Simulation summary

We ran harmonic transition-state theory on RPBE//rev-vdW-DF2 on acac ligand detachment from Ru(acac)3* to give Ru(acac)2* + acac* on Ru(0001) with Al preadsorbed at 13.2 × 10¹⁴ atoms/cm² (1.59 nm² cell, acac: acetylacetonate) (remark: the surface itself rearranges; the search may have missed a lower arrangement of the layer; DFT didn't follow the whole path; may be too fast, as any rise to the separated fragments isn't counted; the reactant is unbound in this method, so this means little) and found that its log10 of the forward rate constant in s⁻¹ at 200 °C is 11.0, its log10 of the forward rate constant in s⁻¹ at 300 °C is 11.4 and its log10 of the forward rate constant in s⁻¹ at 400 °C is 11.7.
We ran harmonic transition-state theory on rev-vdW-DF2 on the reaction Rh(acac)(cod)* + H* → Rh(cod)* + Hacac* on Rh(111) precovered with 5.1 H per nm² (1.57 nm² cell, Hacac: acetylacetone (enol), acac: acetylacetonate, cod: 1,5-cyclooctadiene) (remark: this method missed its lab check on clean surfaces' barriers; a lower path, on which other bonds change too, may exist; may be too fast, as any rise to the separated fragments isn't counted) and found that its log10(k_f/s⁻¹) at 200 °C, per site at unit coverages is 1.7, its log10(k_f/s⁻¹) at 300 °C, per site at unit coverages is 4.0 and its log10(k_f/s⁻¹) at 400 °C, per site at unit coverages is 5.6.
We ran harmonic transition-state theory on RPBE//rev-vdW-DF2 on the elementary step CH₃NH₂* → CH₃* + NH₂* on RuAl(110) with mixed Al/Ru termination and found that its log10 of the forward rate constant in s⁻¹ at 200 °C is -10.0, its log10 of the forward rate constant in s⁻¹ at 300 °C is -6.0, its log10 of the forward rate constant in s⁻¹ at 400 °C is -3.2, its log10 of the site-normalized backward rate constant in s⁻¹ at unit coverages, 300 °C is -5.9 and its log10 of the reactive sticking coefficient at 300 °C is -17.8.
When the reaction Hf(NH2)CpCl2* → HfCpCl2* + NH2* on Hf/N-terminated HfN(100) is calculated with harmonic transition-state theory on r2SCAN+rVV10//rev-vdW-DF2 (remark: the same calculation in rev-vdW-DF2 missed its lab check on barriers), the log10 of the forward rate constant in s⁻¹ at 200 °C is 3.6, the log10 of the forward rate constant in s⁻¹ at 300 °C is 5.3, the log10 of the forward rate constant in s⁻¹ at 400 °C is 6.4 and the log10 of the site-normalized backward rate constant in s⁻¹ at unit coverages, 300 °C is 10.2.
We ran harmonic transition-state theory on optB88-vdW//rev-vdW-DF2 on *CH₃OH → *CH₂OH + *H on Mo(110) predosed with oxygen to 10.7 atoms nm⁻² (1.12 nm² of surface per periodic cell) (remark: the same calculation in rev-vdW-DF2 missed its lab check on clean surfaces' barriers; the layer has a lower arrangement that the search missed) and found that its log10 of the forward rate constant in s⁻¹ at 200 °C is 0.0, its log10 of the forward rate constant in s⁻¹ at 300 °C is 2.1 and its log10 of the forward rate constant in s⁻¹ at 400 °C is 3.6.
We ran harmonic transition-state theory on optB88-vdW//rev-vdW-DF2 on the decomposition of surface-bound CF₄ to surface-bound CF₃ and fluorine adatom on W(110) (remark: the same calculation in rev-vdW-DF2 missed its lab check on barriers) and found that its log10 of the forward rate constant in s⁻¹ at 200 °C is 1.4, its log10 of the forward rate constant in s⁻¹ at 300 °C is 3.4, its log10 of the forward rate constant in s⁻¹ at 400 °C is 4.9, its log10 of the site-normalized backward rate constant in s⁻¹ at unit coverages, 300 °C is -11.8 and its log10 of the reactive sticking coefficient at 300 °C is -9.6.
We ran harmonic transition-state theory on optB88-vdW//rev-vdW-DF2 on dissociation of adsorbed CHC into C2* and H* on Al-terminated NiAl(100) (remark: the same calculation in rev-vdW-DF2 missed its lab check on barriers) and found that its log10 of the forward rate constant in s⁻¹ at 200 °C is 1.9, its log10 of the forward rate constant in s⁻¹ at 300 °C is 3.9, its log10 of the forward rate constant in s⁻¹ at 400 °C is 5.3 and its log10 of the site-normalized backward rate constant in s⁻¹ at unit coverages, 300 °C is 4.1.
When Ta(CH₃OH)(CH₃O)₃(NH₂)* → Ta(CH₃O)₃(NH₂)* + CH₃OH* on the N-terminated ε-TaN(101̄1) surface is calculated with harmonic transition-state theory on r2SCAN+rVV10//rev-vdW-DF2 (remark: the same calculation in rev-vdW-DF2 missed its lab check on barriers), the log10 of the forward rate constant in s⁻¹ at 200 °C is 9.0, the log10 of the forward rate constant in s⁻¹ at 300 °C is 9.8, the log10 of the forward rate constant in s⁻¹ at 400 °C is 10.4 and the log10 of the site-normalized backward rate constant in s⁻¹ at unit coverages, 300 °C is 0.5.
We ran harmonic transition-state theory on r2SCAN+rVV10//rev-vdW-DF2 on the reaction Ir(Me-amd)(CO)2* → Ir(CO)2* + Me-amd* on Ir(111) precovered with 5.0 C2H5 per nm² (1.61 nm² cell, Me-amd: N,N'-dimethylacetamidinate) (remark: the same calculation in rev-vdW-DF2 missed its lab check on clean surfaces' barriers; the barrier may be far too high, as the path may not begin at the reactant's lowest pose; the saddle has no imaginary mode on a rigid slab; the saddle is mainly another motion than the bond's breaking; may be too fast, as any rise to the separated fragments isn't counted) and found that its log10 of the forward rate constant in s⁻¹ at 200 °C is -3.3, its log10 of the forward rate constant in s⁻¹ at 300 °C is -0.7, its log10 of the forward rate constant in s⁻¹ at 400 °C is 1.1 and its log10 of the reactive sticking coefficient at 300 °C, neglecting site blocking by the layer is -5.4.
We ran harmonic transition-state theory on optB88-vdW//rev-vdW-DF2 on the reaction ScCp2Cl* → ScCp2* + Cl* on Sc/Si-terminated ScSi(010) (axes c < a < b) (remark: the same calculation in rev-vdW-DF2 missed its lab check on barriers) and found that its log10 of the forward rate constant in s⁻¹ at 200 °C is 9.9, its log10 of the forward rate constant in s⁻¹ at 300 °C is 10.4, its log10 of the forward rate constant in s⁻¹ at 400 °C is 10.7, its log10 of the site-normalized backward rate constant in s⁻¹ at unit coverages, 300 °C is 9.4 and its log10 of the reactive sticking coefficient at 300 °C is 0.0.
When the reaction SiH₂I₂* → SiHI₂* + H* on Si-terminated tetragonal MoSi₂(112) precovered with 2.4 (CH₃)₃CN per nm² (1.65 nm² of surface per periodic cell) is calculated with harmonic transition-state theory on optB88-vdW//rev-vdW-DF2 (remark: the same calculation in rev-vdW-DF2 missed its lab check on clean surfaces' barriers; the barrier may be too low, as DFT didn't follow the whole path), the log10 of the forward rate constant in s⁻¹ at 200 °C is 8.2, the log10 of the forward rate constant in s⁻¹ at 300 °C is 9.1, the log10 of the forward rate constant in s⁻¹ at 400 °C is 9.7, the log10 of the site-normalized backward rate constant in s⁻¹ at unit coverages, 300 °C is 0.6 and the log10 of the reactive sticking coefficient at 300 °C, neglecting site blocking by the layer is -3.1.
When the reaction Zr(CH3)CpCl2* → ZrCpCl2* + CH3* on Al-terminated D023-ZrAl3(110) is calculated with harmonic transition-state theory on RPBE//rev-vdW-DF2, the log10 of the forward rate constant in s⁻¹ at 200 °C is 12.8, the log10 of the forward rate constant in s⁻¹ at 300 °C is 12.8, the log10 of the forward rate constant in s⁻¹ at 400 °C is 12.8 and the log10 of the site-normalized backward rate constant in s⁻¹ at unit coverages, 300 °C is 5.1.
When MoCl₅* → MoCl₄* + Cl* on Mo-precovered, Si-terminated Mo₃Si(110) (17.7 Mo/nm²) (1.35 nm² of surface per periodic cell) is calculated with harmonic transition-state theory on rev-vdW-DF2 (remark: this method missed its lab check on clean surfaces' barriers; an adsorbed state may be short-lived; it may split as it lands; may be too fast, as any rise to the separated fragments isn't counted; a reactant or product has no intact minimum; further bonds break past the saddle), the log10 of the forward rate constant in s⁻¹ at 200 °C is 12.1, the log10 of the forward rate constant in s⁻¹ at 300 °C is 12.2 and the log10 of the forward rate constant in s⁻¹ at 400 °C is 12.3.
We ran harmonic transition-state theory on RPBE//rev-vdW-DF2 on breakdown of CH₃N(CH)CH already adsorbed on platinum (111) into CH₃NCH* and CH* and found that its log10 of the forward rate constant in s⁻¹ at 200 °C is 3.8, its log10 of the forward rate constant in s⁻¹ at 300 °C is 5.6, its log10 of the forward rate constant in s⁻¹ at 400 °C is 6.9 and its log10 of the site-normalized backward rate constant in s⁻¹ at unit coverages, 300 °C is 1.5.
We ran harmonic transition-state theory on rev-vdW-DF2 on the surface reaction Si(CH₃)₂(OC(CH₃)(CHC(CH₃)(O)))(ads) → acac(ads) + Si(CH₃)₂(ads) on Cu(111) (acac: acetylacetonate) (remark: this method missed its lab check on barriers; no saddle was found on the path) and found that its log10 of the forward rate constant in s⁻¹ at 200 °C is 5.9, its log10 of the forward rate constant in s⁻¹ at 300 °C is 7.5, its log10 of the forward rate constant in s⁻¹ at 400 °C is 8.6 and its log10 of the site-normalized backward rate constant in s⁻¹ at unit coverages, 300 °C is 12.2.
We ran harmonic transition-state theory on RPBE//rev-vdW-DF2 on the reaction Co(iPr-dad)2* → Co(CH3CH(CH3)NCHCNCH(CH3)CH3)(iPr-dad)* + H* on Co/Si-terminated CoSi(100) precovered with 3.8 I per nm² (1.56 nm² cell, iPr-dad: 1,4-diisopropyl-1,4-diazabutadiene) (remark: the search may have missed a lower arrangement of the layer; may be too fast, as any rise to the separated fragments isn't counted; the reactant is unbound in this method, so this means little) and found that its log10 of the forward rate constant in s⁻¹ at 200 °C is 1.5, its log10 of the forward rate constant in s⁻¹ at 300 °C is 3.5 and its log10 of the forward rate constant in s⁻¹ at 400 °C is 5.0.
When AlCl₃* dissociation to AlCl₂* and Cl* on the Al/Co-terminated CoAl(110) surface with 17.6 preadsorbed Co atoms per nm² (0.91 nm² of surface per periodic cell) is calculated with harmonic transition-state theory on RPBE//rev-vdW-DF2 (remark: may include the slab's own magnetism; an adsorbed state may be short-lived; it may split as it lands; no saddle was found on the path; may be too fast, as any rise to the separated fragments isn't counted; further bonds break past the saddle), the log10 of the forward rate constant in s⁻¹ at 200 °C is 10.2, the log10 of the forward rate constant in s⁻¹ at 300 °C is 10.8 and the log10 of the forward rate constant in s⁻¹ at 400 °C is 11.3.
We ran harmonic transition-state theory on rev-vdW-DF2 on the reaction CH3CH2CH2CH3* → CH3CH2CH2CH2* + H* on Al-terminated Ni2Al3(10-11) (remark: this method missed its lab check on barriers) and found that its log10 of the forward rate constant in s⁻¹ at 200 °C is 1.1, its log10 of the forward rate constant in s⁻¹ at 300 °C is 3.0, its log10 of the forward rate constant in s⁻¹ at 400 °C is 4.3, its log10 of the site-normalized backward rate constant in s⁻¹ at unit coverages, 300 °C is -0.4 and its log10 of the reactive sticking coefficient at 300 °C is -9.0.
We ran harmonic transition-state theory on RPBE//rev-vdW-DF2 on the reaction Cu(dmap)2* → Cu(CH3N(CH3)CH2CH(CH2)O)(dmap)* + H* on Al-terminated θ-CuAl2(001) precovered with 16.4 H per nm² (1.83 nm² cell, dmap: 1-dimethylamino-2-propoxide) (remark: the surface itself rearranges; a bond is so stretched that an adsorbate may be little more than its pieces; the layer rearranges into a higher form than its reference, and a lower one may exist; an adsorbed state may be short-lived; it may split as it lands; the barrier may be far too high, as the path may not begin at the reactant's lowest pose; may include a further rebuilding of the surface; may be too fast, as any rise to the separated fragments isn't counted) and found that its log10 of the forward rate constant in s⁻¹ at 200 °C is -19.2, its log10 of the forward rate constant in s⁻¹ at 300 °C is -13.4 and its log10 of the forward rate constant in s⁻¹ at 400 °C is -9.4.
We ran harmonic transition-state theory on r2SCAN+rVV10//rev-vdW-DF2 on bond scission SiH₂Cl₂* → SiHCl₂* + H* on Ru/Si-terminated CsCl-structure RuSi(110) bearing 16.5 Ru per nm² (0.97 nm² of surface per periodic cell) (remark: the same calculation in rev-vdW-DF2 missed its lab check on clean surfaces' barriers; the program warned about an electronic state; an adsorbed state may be short-lived; it may split as it lands; the surface itself rearranges; no saddle was found on the path; further bonds break past the saddle) and found that its log10 of the forward rate constant in s⁻¹ at 200 °C is 12.2, its log10 of the forward rate constant in s⁻¹ at 300 °C is 12.6 and its log10 of the forward rate constant in s⁻¹ at 400 °C is 12.8.
We ran harmonic transition-state theory on rev-vdW-DF2 on the surface reaction Co(CH₂CHCH₂)(CO)₃* + O* ⟶ Co(CO)₃* + CH₂CHCH₂O* on the Co(0001) slab (remark: this method missed its lab check on barriers; a ligand is bound by another atom than usual; only an estimate, as no saddle converged) and found that its log10(k_f/s⁻¹) at 200 °C, per site at unit coverages is -3.2, its log10(k_f/s⁻¹) at 300 °C, per site at unit coverages is -0.3, its log10(k_f/s⁻¹) at 400 °C, per site at unit coverages is 1.7 and its log10 of the site-normalized backward rate constant in s⁻¹ at unit coverages, 300 °C is 2.0.
We ran harmonic transition-state theory on r2SCAN+rVV10//rev-vdW-DF2 on the reaction Rh(CH₂CHCH₂)(CO)₂* → Rh(CH₂CCH₂)(CO)₂* + H* on Si-terminated MnP-type RhSi(011) (axes b < a < c) precovered with 12.6 Si per nm² (1.58 nm² of surface per periodic cell) (remark: the same calculation in rev-vdW-DF2 missed its lab check on clean surfaces' barriers; an adsorbed state may be short-lived; the barrier may be too high, as the path starts above the reactants' lowest state; the search may have missed a lower arrangement of the layer; may be too fast, as any rise to the separated fragments isn't counted) and found that its log10 of the forward rate constant in s⁻¹ at 200 °C is -6.4, its log10 of the forward rate constant in s⁻¹ at 300 °C is -3.0 and its log10 of the forward rate constant in s⁻¹ at 400 °C is -0.5.
We ran harmonic transition-state theory on r2SCAN+rVV10//rev-vdW-DF2 on SiBrI(ads) → SiBr(ads) + I(ads) on clean Si-terminated ZrSi₂(021), axes c < a < b (remark: the same calculation in rev-vdW-DF2 missed its lab check on barriers) and found that its log10 of the forward rate constant in s⁻¹ at 200 °C is 10.5, its log10 of the forward rate constant in s⁻¹ at 300 °C is 10.9, its log10 of the forward rate constant in s⁻¹ at 400 °C is 11.1 and its log10 of the site-normalized backward rate constant in s⁻¹ at unit coverages, 300 °C is 1.2.
We ran harmonic transition-state theory on r2SCAN+rVV10//rev-vdW-DF2 on the reaction SiH2Cl2* → SiHCl2* + H* on Si-terminated IrSi(011) (axes b < a < c) precovered with 5.1 F per nm² (1.57 nm² cell) (remark: the same calculation in rev-vdW-DF2 missed its lab check on clean surfaces' barriers; it may split as it lands) and found that its log10 of the forward rate constant in s⁻¹ at 200 °C is 11.4, its log10 of the forward rate constant in s⁻¹ at 300 °C is 11.5 and its log10 of the forward rate constant in s⁻¹ at 400 °C is 11.6.